Crystal; Space group; System; Theory; Energy relative to the P-3m1 ordering with 33% unlike pairs [meV per atom]
Ba3OS2; P-3m1; P-3m1 order with 17% unlike pairs; r2SCAN; -1.269